First-principles data

1. ordered InTe0.5Se0.5 in No. 99: MACE-MPA-0 (machine-learned potential) heat of formation -0.36 eV per atom
2. Zr4PdPt in No. 123: PBEsol heat of formation -0.61 eV per atom
3. Cd2Zn4Se4STe in No. 1: r2SCAN+D3(BJ)-ATM (remark: doubtful: it includes the strain energy of another functional's geometry) heat of formation -0.77 eV per atom
4. NaHF in No. 12: HSE06 (remark: doubtful: it includes the strain energy of another functional's geometry) heat of formation -1.82 eV per atom
5. IrB2 in Pmmn: PBEsol heat of formation -0.12 eV per atom
6. ZrPdIn5 in No. 123: LDA heat of formation -0.33 eV per atom
7. CdAl4N4Te in No. 160: optB86b-vdW (remark: doubtful: it includes the strain energy of another functional's geometry) heat of formation -1.11 eV per atom
8. SrPd2Ga3 in P6/mmm: vdW-DF3-opt1 heat of formation -0.64 eV per atom
9. MoRuAg in No. 107: RPA@r2SCAN heat of formation 0.36 eV per atom
10. BAl3P3As in No. 25: LDA heat of formation -0.33 eV per atom
11. MgBe2ZnSe2S2 in P2: PET-OMat-S (machine-learned potential) heat of formation -0.93 eV per atom
12. Tl3Ga3SSe5 in No. 8: r2SCAN+D3(BJ) heat of formation -0.46 eV per atom
13. Ba2SnI6 in No. 12: optB86b-vdW (remark: doubtful: it includes the strain energy of another functional's geometry) heat of formation -1.71 eV per atom
14. AuGeAs2 in No. 12: LDA (remark: doubtful: it includes the strain energy of another functional's geometry) heat of formation 0.01 eV per atom
15. Co2SiGe2 in No. 164: r2SCAN heat of formation -0.07 eV per atom
16. GaAl3P3N in No. 25: PET-OMAD-S (machine-learned potential) heat of formation -0.58 eV per atom
17. Ta4NbN5 in P-6m2: SevenNet-l3i5 (machine-learned potential) heat of formation -1.17 eV per atom
18. NaCd2ScSe3S in No. 8: r2SCAN+rVV10 heat of formation -1.18 eV per atom
19. Sr2CdI6 in No. 12: rVV10 heat of formation -1.66 eV per atom
20. ordered Sr0.5Ba0.5O2 in No. 12: PBEsol heat of formation -1.97 eV per atom
21. Sn2NbTe6 in No. 12: optB86b-vdW (remark: doubtful: it includes the strain energy of another functional's geometry) heat of formation -0.19 eV per atom
22. Na3WO3F3 in No. 146: SOGGA11 (remark: doubtful: it includes the strain energy of another functional's geometry) heat of formation -2.30 eV per atom
23. MgHf2C in No. 166: r2SCAN+SOC heat of formation -0.58 eV per atom
24. Ag2ZnGeSe4 in I-42m: AM05 (remark: doubtful: it includes the strain energy of another functional's geometry) heat of formation -0.27 eV per atom